Simulation summary

Within r²SCAN, a (1 1 0)-oriented TiNbWAl surface (space group F-43m, No. 216) (film 11.2 angstroms in thickness) is found to have a surface energy of 2.33 J/m2.